Computed values

hexagonal antiperovskite Ba₃SbN, vacancy on the Sb sublattice; r²SCAN+rVV10 with HSE06 band edges (remark: further charges may be stable); number of unpaired spins in charge state +2 1; number of unpaired spins in charge state +1 0.00
monoclinic CaAgScS₃ [P2₁/m, no. 11], vacancy on the Ag sublattice; r²SCAN with HSE06 band edges (remark: further charges may be stable); number of unpaired spins in charge state 0 1; number of unpaired spins in charge state -1 0.00
trigonal CaZn₂Sb₂ [P3̄m1, no. 164], vacancy on the Sb sublattice; r²SCAN+rVV10 with HSE06 band edges (remark: further charges may be stable); number of unpaired spins in charge state +1 0.00; number of unpaired spins in charge state -1 0.00; number of unpaired spins in charge state -2 1; number of unpaired spins in charge state -3 0.00
CaTi2O4-type MgAl₂O₄, N dopant on an O site, site at 0 0 0, multiplicity 4, Wyckoff letter a; r²SCAN with HSE06 band edges (remark: further charges may be stable); number of unpaired spins in charge state 0 1; number of unpaired spins in charge state -1 0.00
Ruddlesden–Popper Sr3Ti2O7 [I4/mmm], Ti vacancy; r²SCAN with HSE06 band edges (remark: further charges may be stable); number of unpaired spins in charge state +2 0.00; number of unpaired spins in charge state +1 1; number of unpaired spins in charge state 0 0.00; number of unpaired spins in charge state -4 0.00
monoclinic Ba₂BiSbO₆, Co dopant on a Sb site; r²SCAN with HSE06 band edges (remark: further charges may be stable); number of unpaired spins in charge state 0 2; number of unpaired spins in charge state -1 1; number of unpaired spins in charge state -3 3
monoclinic Sr₂InTaO₆ [C2/m, no. 12], antisite Ta on the In sublattice; r²SCAN with HSE06 band edges; number of unpaired spins in charge state +2 0.00; number of unpaired spins in charge state +1 1; number of unpaired spins in charge state 0 2; number of unpaired spins in charge state -1 3; number of unpaired spins in charge state -2 0.00
trigonal BaMg₅Bi₄ [P3̄m1, no. 164], vacancy on the Bi sublattice, crystallographic site 2d, x/a = 1/3, y/b = 2/3, z/c = 0.4; r²SCAN+rVV10 with HSE06 band edges; number of unpaired spins in charge state +1 0.00; number of unpaired spins in charge state 0 1
β-V₂O₅ [P2₁/m, no. 11], vacancy on the O sublattice, at (0.68, 0.25, 0.0) on a 2e lattice site; r²SCAN+rVV10 with HSE06 band edges (remark: further charges may be stable); number of unpaired spins in charge state +2 0.00; number of unpaired spins in charge state +1 1
triclinic NaAu(IO₃)₄ [P1, no. 1], vacancy on the Au sublattice; r²SCAN with HSE06 band edges (remark: further charges may be stable); number of unpaired spins in charge state +3 0.00; number of unpaired spins in charge state +1 2; number of unpaired spins in charge state -1 0.00; number of unpaired spins in charge state -3 0.00
monoclinic RbTi₂Br₉ [P2/c, no. 13], vacancy on the Rb sublattice; r²SCAN+rVV10 with HSE06 band edges (remark: further charges may be stable); number of unpaired spins in charge state 0 1; number of unpaired spins in charge state -1 0.00
monoclinic SrCF [C2/m, no. 12], vacancy on the F sublattice; r²SCAN with HSE06 band edges; number of unpaired spins in charge state +1 0.00; number of unpaired spins in charge state 0 1
trigonal Rb₂TbYO₄ [P3̄m1, no. 164], vacancy on the Rb sublattice; r²SCAN with HSE06 band edges (remark: further charges may be stable); number of unpaired spins in charge state 0 1; number of unpaired spins in charge state -1 0.00
tetragonal BeGeN₂ [I4̄2d, no. 122], Li dopant on a Be site; r²SCAN with HSE06 band edges (remark: further charges may be stable); number of unpaired spins in charge state 0 1; number of unpaired spins in charge state -1 0.00
rock-salt SrTe [Fm3̄m, no. 225], Li dopant on a Sr site; r²SCAN+rVV10 with HSE06 band edges (remark: further charges may be stable); number of unpaired spins in charge state 0 1; number of unpaired spins in charge state -1 0.00
monoclinic InAl₂As₃ [Cc, no. 9], As interstitial; r²SCAN+rVV10 with HSE06 band edges (remark: further charges may be stable); number of unpaired spins in charge state +3 0.00; number of unpaired spins in charge state +2 1; number of unpaired spins in charge state +1 0.00; number of unpaired spins in charge state 0 1; number of unpaired spins in charge state -1 0.00
orthorhombic Sr₂Sn [Pnma, no. 62], In dopant on a Sn site; r²SCAN with HSE06 band edges; number of unpaired spins in charge state 0 1; number of unpaired spins in charge state -1 0.00
SrAs [P-62m], Ge on As's site, site 4h at 1/3 2/3 0.21; r²SCAN+rVV10 with HSE06 band edges; number of unpaired spins in charge state +1 2; number of unpaired spins in charge state -1 0.00
KIO4 [I41/a], interstitial H; r²SCAN with HSE06 band edges; number of unpaired spins in charge state +1 0.00; number of unpaired spins in charge state 0 1; number of unpaired spins in charge state -1 0.00
orthorhombic Ba₃HfF₁₀ [Cmcm, no. 63], Nb dopant on a Hf site; r²SCAN with HSE06 band edges; number of unpaired spins in charge state +1 0.00; number of unpaired spins in charge state 0 1; number of unpaired spins in charge state -1 2
hexagonal SrSnSi₃O₉ [P6̄c2, no. 188], Al dopant on a Si site; r²SCAN with HSE06 band edges (remark: further charges may be stable); number of unpaired spins in charge state 0 1; number of unpaired spins in charge state -1 0.00
tetragonal Cu₂AlBS₄ [I4̄, no. 82], vacancy on the Al sublattice; r²SCAN with HSE06 band edges; number of unpaired spins in charge state +2 1; number of unpaired spins in charge state +1 0.00; number of unpaired spins in charge state -1 0.00; number of unpaired spins in charge state -2 1; number of unpaired spins in charge state -3 0.00
MgZnSe2 [P-4m2], Li on Mg's site; r²SCAN+rVV10 with HSE06 band edges; number of unpaired spins in charge state +1 0.00; number of unpaired spins in charge state 0 1; number of unpaired spins in charge state -1 0.00
zinc-blende InAs [F4̄3m, no. 216], Bi dopant on an In site; r²SCAN+rVV10 with HSE06 band edges (remark: further charges may be stable); number of unpaired spins in charge state +2 0.00; number of unpaired spins in charge state +1 1
minrecordite (CaZn(CO₃)₂), O interstitial; r²SCAN with HSE06 band edges; number of unpaired spins in charge state +1 1; number of unpaired spins in charge state 0 0.00; number of unpaired spins in charge state -1 1; number of unpaired spins in charge state -2 0.00
tetragonal Mg₂ZnN₂ [I4/mmm, no. 139], vacancy on the Mg sublattice; r²SCAN with HSE06 band edges; number of unpaired spins in charge state +4 0.00; number of unpaired spins in charge state +3 1; number of unpaired spins in charge state +2 0.00; number of unpaired spins in charge state +1 1; number of unpaired spins in charge state 0 0.00; number of unpaired spins in charge state -2 0.00
ullmannite-type BiIrS, vacancy on the Ir sublattice; r²SCAN with HSE06 band edges; number of unpaired spins in charge state +1 0.00; number of unpaired spins in charge state 0 1; number of unpaired spins in charge state -1 0.00; number of unpaired spins in charge state -2 1; number of unpaired spins in charge state -3 0.00
VO(PO4) [P4/n], Mo on V's site; r²SCAN+rVV10 with HSE06 band edges (remark: further charges may be stable); number of unpaired spins in charge state +1 0.00; number of unpaired spins in charge state 0 1
trigonal Cu₂GaAlO₄ [P3̄m1, no. 164], vacancy on the Cu sublattice; r²SCAN with HSE06 band edges; number of unpaired spins in charge state 0 1; number of unpaired spins in charge state -1 0.00
monoclinic La₂Si₂O₇ [C2/m, no. 12], Al dopant on a Si site; r²SCAN with HSE06 band edges; number of unpaired spins in charge state +1 0.00; number of unpaired spins in charge state 0 1; number of unpaired spins in charge state -1 0.00
CaY2ZrO6 [R3], Zr vacancy; r²SCAN with HSE06 band edges; number of unpaired spins in charge state -3 1; number of unpaired spins in charge state -4 0.00
BaAg2MgV2O8 [P-3], Li on Mg's site; r²SCAN with HSE06 band edges (remark: further charges may be stable); number of unpaired spins in charge state 0 1; number of unpaired spins in charge state -1 0.00